First-principles data

[HSE06 hybrid DFT] B hopping along Se(for O)-Si⁴⁺-O at a Si(111)/SiO2 interface, model D (around 27: Si-O-Si 148° and 131°): defect formation energy E_form, taking the atom in crystalline silicon as the reference = 2.58 eV, site energy difference (final site minus initial site) = -0.390 eV, migration energy = 0.0900 eV
[HSE06 (our DFT code, free layers: 3, k points: 12, layers: 7)] atomic oxygen on a +0.6% strained Pd(111) surface: adsorption energy of atomic oxygen at 1/4 monolayer coverage = -1.41 eV, energy of adsorption of additional oxygen from 1/4 up to 1/2 monolayer coverage = -0.53 eV, ΔΦ at 1/4 ML = 0.59 eV
[HSE06 with spin–orbit coupling] S for Si in plane 3 (site 2, with 1 Ge and 3 Si as neighbours) at a contact of amorphous Ti0.33(Si,Ge)0.67 on Si0.5Ge0.5, sample 4: segregation energy ΔE_seg vs. bulk = -1.25 eV, n-SBH change = -0.201 eV
[r2SCAN meta-GGA] a (10-13) grain boundary in Ru, second form: grain boundary excess volume = 0.0522 Å, specific grain boundary resistance = 0.517 fΩ m²
[r2SCAN (VASP, unrelaxed, cells: 4)] a-Ti0.33Si0.67/Si interface model 1 with P_Si in plane 5 (site 1, 4 Si in the first shell): segregation energy ΔE_seg vs. bulk = -0.56 eV, n-SBH change = -1.163 eV
[HSE06 (VASP, on relaxed structures, test path: True)] C hopping along NH(for O)-Si⁴⁺-NH(for O) at a Si(001)/SiO2 interface, model A (around 4: Si-O-Si 126° and 162°) at -3.0% strain: migration energy = 2.96 eV
[r2SCAN (our DFT code)] oxygen on a monolayer of Ir on Pd on Cu(111) at +4.2% strain: adsorption energy of atomic oxygen at 1/4 monolayer coverage = -2.14 eV, ΔΦ at 1/4 ML = 0.24 eV
[MP2 (PySCF)] H3Si-GeH3 bond activation by insertion of Al(SH): reaction energy ΔE = -104.56 kJ mol⁻¹